r²SCAN run on eta-Hf3N2 (01-15) surface [R-3m] finished: vacuum work function = 3.26 eV
r²SCAN run on GaCo2Fe8 (101) surface [C2/m] finished: vacuum work function = 3.89 eV
r²SCAN run on Co3GdB2 (20-21) surface [P6/mmm] finished: vacuum work function = 3.66 eV
r2SCAN+rVV10 run on Sn2LiTe3 (01-11) surface [P-3m1] finished: vacuum work function = 4.71 eV